Simulation summary

AlMe2Cl adsorbed on 4H-SiC(000-1), with one H on each top C atom, molecular adsorbate, areal density 1.02 nm⁻² by HSE06-D3//r²SCAN+rVV10 (remark: not checked against measurements; counts from the monomer, though the vapour can be largely dimers) → E_ads (negative for stable adsorption) -0.60 eV
adsorbed AlCl3 on amorphous Al2O3 at an OH coverage of 7.2 groups per nm², molecular adsorbate, areal density 0.90 nm⁻² by RPA+rSE@PBEsol//r²SCAN+rVV10 (remark: not checked against measurements; one small patch, and a learned potential made the glass; counts from the monomer, though the vapour can be largely dimers; the surface is metastable, as it has a lower form; a bond of the surface opens) → E_ads (negative for stable adsorption) -2.63 eV
H2S adsorbed on amorphous SiO2 with 4.1 Si-CH3 per nm², coverage 0.69 per nm², intact by HSE06-D3//r²SCAN+rVV10 (remark: not checked against measurements; one small patch, and a learned potential made the glass) → E_ads (negative for stable adsorption) -0.44 eV
NO on Co/Si-terminated CoSi2(110) by RPBE//rev-vdW-DF2 (remark: the same calculation in rev-vdW-DF2 missed its lab check) → adsorption energy (negative values indicate binding) -1.78 eV, ΔE_f (vs. NH3(g), H2O(g), H2(g)) 2.31 eV
acetic acid adsorbed on bare monoclinic HfO2(001), molecular adsorbate, areal density 0.95 nm⁻² by rev-vdW-DF2//r²SCAN+rVV10 (remark: the surface is metastable, as it has a lower form; at best metastable, as a reacted form is lower in r2SCAN+rVV10; a bond of the surface opens) → E_ads (negative for stable adsorption) -2.45 eV
PF3 adsorbed on Ru(0001) already carrying 9.8 O adatoms per square nanometre, supercell area of 1.02 nm² by RPBE//rev-vdW-DF2 (remark: the same calculation in rev-vdW-DF2 missed its lab check on clean surfaces) → adsorption energy (negative values indicate binding) -0.55 eV, change in E_ads with respect to the pristine surface (positive = less strongly bound) 0.66 eV
CF2 adsorbed on Si(100)-(2×1), with one OH and one H on each dimer, and every OH on the same side of the row, coverage 0.85 per nm², intact by RPA@PBEsol//r²SCAN+rVV10 (remark: not checked against measurements; at best metastable, as a reacted form is lower in r2SCAN+rVV10) → E_ads (negative for stable adsorption) -0.22 eV
Al(N(CH3)2)(CH3)2 adsorbed on Mo(321) by r²SCAN+rVV10//rev-vdW-DF2 (remark: the same calculation in rev-vdW-DF2 missed its lab check; some starts fell apart, so it may be short-lived) → adsorption energy (negative values indicate binding) -3.43 eV, formation energy ΔE_f with respect to solid aluminum and gaseous CH4, NH3 and H2 -0.22 eV
HF adsorbed on Rh(111) precovered with 13.9 F per nm², 1.01 nm² cell by r²SCAN+rVV10//rev-vdW-DF2 (remark: the same calculation in rev-vdW-DF2 missed its lab check on clean surfaces; an adsorbed state may be short-lived; the slab's lower magnetic state isn't used) → adsorption energy (negative values indicate binding) -0.26 eV, change in E_ads with respect to the pristine surface (positive = less strongly bound) -0.02 eV
HCl adsorbed on Si-terminated tetragonal MoSi2(112) precovered with 14.5 O per nm², 1.24 nm² cell by r²SCAN+rVV10//rev-vdW-DF2 (remark: the same calculation in rev-vdW-DF2 missed its lab check on clean surfaces; the surface itself rearranges; the layer has a lower arrangement that the search missed; may include a further rebuilding of the surface) → adsorption energy (negative values indicate binding) -0.32 eV, change in E_ads with respect to the pristine surface (positive = less strongly bound) -0.03 eV
Ni(CO)4 on the Al/Ni-terminated NiAl(110) surface at an initial Ni adatom coverage of 22.4 nm⁻², supercell area of 0.94 nm² by optB88-vdW//rev-vdW-DF2 (remark: the same calculation in rev-vdW-DF2 missed its lab check on clean surfaces; the surface itself rearranges; an adsorbed state may be short-lived; it may split as it lands) → adsorption energy (negative values indicate binding) -2.73 eV
SiH2Cl2/monolayer WS2, freestanding, molecular adsorbate, areal density 0.72 nm⁻² by HSE06-D3//r²SCAN+rVV10 (remark: not checked against measurements) → E_ads (negative for stable adsorption) -0.55 eV
ClF3 on the AlN(0001) surface with 3/4 ML NH2 and 1/4 ML NH3 on the top Al atoms, molecular adsorbate, areal density 1.00 nm⁻² by r²SCAN+rVV10 (remark: not checked against measurements; the slab has an unscreened polarization field; at best metastable, as a reacted form is lower in r2SCAN+rVV10) → E_ads (negative for stable adsorption) -0.98 eV
N2 on the bare Ta-terminated θ-TaN(0001) surface, molecular adsorbate, areal density 1.12 nm⁻² by RPBE (remark: the same calculation in r2SCAN+rVV10 missed its lab check; the surface is metastable, as it has a lower form) → E_ads (negative for stable adsorption) -1.98 eV
Si0.5Ge0.5(100)-(2×1) with H-capped dimers (one H per dimer atom) and adsorbed NH, molecular adsorbate, areal density 0.82 nm⁻² by RPBE-D3//r²SCAN+rVV10 (remark: not checked against measurements; one random arrangement of the alloy; at best metastable, as a reacted form is lower in r2SCAN+rVV10; a bond of the surface opens) → E_ads (negative for stable adsorption) -2.81 eV
RuCp2 adsorbed on bare β-Si3N4(0001), molecular adsorbate, areal density 0.67 nm⁻² by RPBE-D3//r²SCAN+rVV10 (remark: not checked against measurements; partly dissociated, with a bond stretched by over 18%; the surface is metastable, as it has a lower form) → E_ads (negative for stable adsorption) -2.21 eV